W2SnS6 (P3m1), Se substituting for S (site 3 of 6), 1 in 24
functional: LDA
remark: doubtful: it includes the strain energy of another functional's geometry
substitution energy: 0.75 eV

tungsten digermanide (I4/mmm, No. 139), (100) slab, film thickness 5.0 Å
functional: r2SCAN+rVV10
remark: doubtful: it includes the strain energy of another functional's geometry
specific surface energy: 2.01 J/m²

Si2GeC (P63mc, No. 186), B(C) center, on 1 of 8 sublattice sites
functional: r2SCAN
substitution energy: -1.35 eV

Cu6SnGe (Pmm2, No. 25)
functional: rSCAN
average DOS within approximately ±0.4 eV of the Fermi level: 0.252 states/eV per atom

HfZrS4 (P21/m, No. 11), atomically thin sheet, 1L
functional: vdW-DF
ionization potential (IP): 6.39 eV

TaVO5 (Pmn21, No. 31), (100) slab, film thickness 3.8 Å
functional: revPBE
remark: doubtful: it includes the strain energy of another functional's geometry
specific surface energy: 0.40 J/m²

Ga5As4Sb (Cm, No. 8), neutral As(Ga) center (site 5 of 5), 30-atom simulation cell, with respect to the elemental phases
functional: PBE
remark: doubtful: it includes the strain energy of another functional's geometry
E_f: 1.65 eV

Ta3WMo2 (Amm2, No. 38), neutral V(Ta) center (next to 2 Mo, 4 Ta and 2 W), 36 atoms/cell
functional: r2SCAN
avg. 1NN radial relaxation around the defect (+ outward, − inward): -0.074 Å
maximum displacement of a host atom from its unrelaxed position: 0.107 Å

CdHgZnTe3 (Imm2, No. 44)
functional: PBEsol
Hill shear modulus: 16.44 GPa
Young's modulus E in the Hill approximation: 43.91 GPa
νH: 0.335
polycrystalline longitudinal sound velocity: 3.180 km s⁻¹
speed of sound (shear waves, polycrystal): 1.584 km s⁻¹

Si3CGe2 (P3m1), (11-20) surface, 5.4 Å film
functional: PBEsol
average DOS within approximately ±0.2 eV of the Fermi level: 0.402 states/eV per atom

BN (F-43m), (110) surface, 3.8 Å film
functional: PET-MAD-S 1.6 (machine-learned potential)
specific surface energy: 3.17 J/m²

WMoS2Se2 (Pm, No. 6)
functional: MACE-MPA-0+D3(BJ) (machine-learned potential)
bulk modulus B: 69 GPa

PbLi2Sn (Fm-3m, No. 225), (110) slab, film thickness 5.0 Å
functional: PBE
mean NN distance: 2.947 Å
slab thickness d between the centres of the outermost atoms: 2.712 Å
shortest nearest-neighbor distance: 2.929 Å

PbTi3O8 (Cmmm, No. 65), neutral V(O) center (next to 1 Pb and 2 Ti), 24 atoms/cell
functional: PBEsol
avg. 1NN radial relaxation around the defect (+ outward, − inward): -0.044 Å
maximum displacement of a host atom from its unrelaxed position: 0.868 Å

ZrMoN2 (P-6m2, No. 187), (11-20) slab, film thickness 4.5 Å
functional: LDA
remark: doubtful: it includes the strain energy of another functional's geometry
specific surface energy: 2.13 J/m²

Ti4Co7Ge6 (Im-3m), Ru substituting for Co (6-fold site), 14.3% Ru
functional: LDA
a-axis lattice constant: 7.551 Å
mean distance between the dopant and its 6 nearest neighbours: 2.412 Å
relative change in volume per atom: 2.587 %

Co, (0001) film, about 10 Å thick, with Pd for the outermost Co
functional: LDA
magnetic moment: 1.07 μ_B/atom

NaLaO2, (110) film, about 8 Å thick, with Dy for the outermost La
functional: PBE
highest spin magnetic moment among all atomic sites: 4.762 μB

La2CuSi (P4/mmm, No. 123)
functional: MACE-MPA-0 (machine-learned potential)
atomic volume: 24.9 A^3/atom

PdNiBi2 (P-3m1, No. 164), (11-20) slab, film thickness 8.5 Å
functional: PBEsol
remark: doubtful: it includes the strain energy of another functional's geometry
specific surface energy: 0.87 J/m²

FeB-type manganese monoboride (Pnma, No. 62), (001) slab, film thickness 6.2 Å
functional: LDA
work function Φ: 4.67 eV

TaNbC2 (Pmma, No. 51), neutral V(C) center (next to 4 Nb and 2 Ta), 32 atoms/cell
functional: PBEsol
avg. 1NN radial relaxation around the defect (+ outward, − inward): 0.070 Å
maximum displacement of a host atom from its unrelaxed position: 0.110 Å

bct carbon (I4/mmm, No. 139)
functional: LDA
calculated lowest direct bandgap: 4.545 eV
expt.: C (diamond, Fd-3m): smallest direct gap 7.4 eV (300 K)

SrPd2As2 (I4/mmm, No. 139), (100) slab, film thickness 4.4 Å
functional: PBEsol
mean NN distance: 2.551 Å
slab thickness d between the centres of the outermost atoms: 2.465 Å
shortest nearest-neighbor distance: 2.445 Å